{"formula": "Sc₂CrB₆", "sg": "No. 55", "xc": "r2SCAN", "real part of the dielectric constant at a wavelength of 633 nm": 6.6, "ε2 at 633 nm": 16}
{"formula": "CaPdAuGe", "sg": "P4/nmm", "xc": "r2SCAN", "real part of the dielectric constant at a wavelength of 633 nm": -0.58, "ε2 at 633 nm": 11}
{"formula": "Ag₆Zn₃Al₂", "sg": "No. 166", "xc": "r2SCAN", "real part of the dielectric constant at a wavelength of 633 nm": -19, "ε2 at 633 nm": 16}
{"formula": "Heusler Co₂VAl", "xc": "r2SCAN", "real part of the dielectric constant at a wavelength of 633 nm": 47, "ε2 at 633 nm": 31}
{"formula": "Sr₂Ag₂BiSb", "sg": "No. 187", "xc": "r2SCAN+rVV10", "real part of the dielectric constant at a wavelength of 633 nm": 24, "ε2 at 633 nm": 8.2}
{"formula": "Ba₂ZnGa₃", "sg": "No. 69", "xc": "r2SCAN", "real part of the dielectric constant at a wavelength of 633 nm": -3.5, "ε2 at 633 nm": 7.0}
{"formula": "Pd₆SnTeS", "sg": "No. 107", "xc": "r2SCAN", "real part of the dielectric constant at a wavelength of 633 nm": -9.9, "ε2 at 633 nm": 20}
{"formula": "Ti₆GaSn", "sg": "No. 200", "xc": "r2SCAN", "real part of the dielectric constant at a wavelength of 633 nm": 0.73, "ε2 at 633 nm": 25}
{"formula": "Rb₂Cu₂ZrSe₄", "sg": "No. 12", "xc": "r2SCAN+rVV10", "real part of the dielectric constant at a wavelength of 633 nm": 6.1, "ε2 at 633 nm": 7.9}
{"formula": "TbGa", "sg": "Cmcm", "xc": "r2SCAN", "real part of the dielectric constant at a wavelength of 633 nm": 2.5, "ε2 at 633 nm": 15}
{"formula": "Ba2CaBiO5", "sg": "Cmc21", "xc": "r2SCAN", "real part of the dielectric constant at a wavelength of 633 nm": 3.8, "ε2 at 633 nm": 0.47}
{"formula": "Ba₈Bi₄O₃", "sg": "No. 139", "xc": "r2SCAN+rVV10", "real part of the dielectric constant at a wavelength of 633 nm": 7.2, "ε2 at 633 nm": 1.3}
{"formula": "MgHfCo₂", "sg": "No. 123", "xc": "r2SCAN", "real part of the dielectric constant at a wavelength of 633 nm": 2.3, "ε2 at 633 nm": 21}
{"formula": "Sc₈Ge₃SeS₄", "sg": "No. 166", "xc": "r2SCAN", "real part of the dielectric constant at a wavelength of 633 nm": 6.1, "ε2 at 633 nm": 13}
{"formula": "ordered Mg₂RhGa₀.₅Al₀.₅", "sg": "No. 187", "xc": "r2SCAN", "real part of the dielectric constant at a wavelength of 633 nm": -0.86, "ε2 at 633 nm": 12}
{"formula": "Ta₂BP", "sg": "No. 194", "xc": "r2SCAN", "real part of the dielectric constant at a wavelength of 633 nm": 3.0, "ε2 at 633 nm": 20}
{"formula": "Fe₃Co₃Ge₂", "sg": "No. 47", "xc": "r2SCAN", "real part of the dielectric constant at a wavelength of 633 nm": -1.3, "ε2 at 633 nm": 25}
{"formula": "SrCoNi", "sg": "No. 74", "xc": "r2SCAN", "real part of the dielectric constant at a wavelength of 633 nm": -4.3, "ε2 at 633 nm": 20}
{"formula": "LiAuSn", "sg": "No. 194", "xc": "r2SCAN", "real part of the dielectric constant at a wavelength of 633 nm": -10, "ε2 at 633 nm": 25}
{"formula": "Rh₃Tl₂S₂", "sg": "No. 166", "xc": "r2SCAN", "real part of the dielectric constant at a wavelength of 633 nm": -3.1, "ε2 at 633 nm": 14}
{"formula": "Co₂Ni₉Ga", "sg": "No. 123", "xc": "r2SCAN", "real part of the dielectric constant at a wavelength of 633 nm": -13, "ε2 at 633 nm": 24}
{"formula": "Ba₂Zn₂Sn₃", "sg": "No. 63", "xc": "r2SCAN", "real part of the dielectric constant at a wavelength of 633 nm": -0.52, "ε2 at 633 nm": 26}
{"formula": "CaCu", "sg": "No. 62", "xc": "r2SCAN", "real part of the dielectric constant at a wavelength of 633 nm": -10, "ε2 at 633 nm": 10}
{"formula": "ScZr12In3", "sg": "P4/mmm", "xc": "r2SCAN", "real part of the dielectric constant at a wavelength of 633 nm": -5.0, "ε2 at 633 nm": 22}
{"formula": "Hg4Te3S", "sg": "P-4m2", "xc": "r2SCAN+rVV10", "real part of the dielectric constant at a wavelength of 633 nm": 10, "ε2 at 633 nm": 10}
{"formula": "La5AuGa4", "sg": "P4/mmm", "xc": "r2SCAN", "real part of the dielectric constant at a wavelength of 633 nm": -6.3, "ε2 at 633 nm": 22}
{"formula": "CaRu₂C₂", "sg": "No. 139", "xc": "r2SCAN", "real part of the dielectric constant at a wavelength of 633 nm": 7.7, "ε2 at 633 nm": 9.2}
{"formula": "Ca₃IrGa₃Ge₂", "sg": "No. 189", "xc": "r2SCAN", "real part of the dielectric constant at a wavelength of 633 nm": 7.6, "ε2 at 633 nm": 20}
{"formula": "Y₃Mg₃Zn₂Al", "sg": "No. 189", "xc": "r2SCAN", "real part of the dielectric constant at a wavelength of 633 nm": -7.3, "ε2 at 633 nm": 23}
{"formula": "Zr₂IrGe₂", "sg": "No. 127", "xc": "r2SCAN", "real part of the dielectric constant at a wavelength of 633 nm": 11, "ε2 at 633 nm": 20}
{"formula": "Ba₃MgIn₂", "sg": "No. 123", "xc": "r2SCAN", "real part of the dielectric constant at a wavelength of 633 nm": -8.1, "ε2 at 633 nm": 12}
{"formula": "BaAg₃Au", "sg": "No. 107", "xc": "r2SCAN", "real part of the dielectric constant at a wavelength of 633 nm": -7.1, "ε2 at 633 nm": 9.5}